Computed values

crystal, symmetry, system, theory, remark, result
Mn2WB4, #71, +3% biaxial strain in the (010) plane, PBEsol+DMFT, -, long-time d-shell moment in the paramagnet (maximum over sites) 1.423 μ_B; largest unscreened (instantaneous) d-shell local moment 2.300 μ_B
Ag5Zn3, P4/mmm, -, PET-MAD-S 1.6 (machine-learned potential), -, volume 16.2 Å³/atom
NaC, P-6m2, -, LAK, doubtful: it includes the strain energy of another functional's geometry, ΔE relative to I41/acd 2304 meV atom⁻¹
Cs2Sn2O5, C2/m, -, vdW-DF3-opt1, -, theoretical electronic band gap 1.48 eV